DFT results

rhombohedral Ni3O8 in R-3 by PBEsol (remark: not the ground state) → C13 108.5 GPa, C33 236.9 GPa, C44 85.59 GPa, largest local magnetic moment (spin contribution) 0.954 μB, Poisson's ratio (Voigt–Reuss–Hill average) 0.294, polycrystalline P-wave velocity 7.018 km s⁻¹
SrZrN2 in R-3m by PBEsol (remark: without LO-TO splitting) → highest optical phonon frequency at Γ 586 cm⁻¹
CaZnGa2Al in I-4m2, -1.5% biaxial strain in the (001) plane by PET-OMAD-S (machine-learned potential) → strain energy per atom 3.186 meV per atom, avg. in-plane stress (+ = tension) -1.868 GPa
hexagonal ordered Hf0.5Ti0.5Ag2Al in P-6m2 by HSE06 → calculated bandgap energy 0.00 eV
orthorhombic ordered Cd0.5Zn0.5Te in Pmc21, shear strain of +3% between the [100] and [001] directions by PBEsol → strain energy per atom 1.282 meV per atom, shearing stress 0.443 GPa
cubic LuCu4In in F-43m, (001) biaxial strain, ε = +3.6% by r2SCAN → lowest zone-center optical phonon frequency (negative if imaginary) 98.68 cm⁻¹
CsNa2ScCl6 in R3 by PBEsol (remark: without LO-TO splitting) → highest optical phonon frequency at Γ 298 cm⁻¹
trigonal InAuNiSn in P3m1 by optB88-vdW → N(E) within ~0.2 eV of E_F 0.549 states/eV per atom, Fermi velocity averaged over the Fermi surface 7.158 10⁵ m/s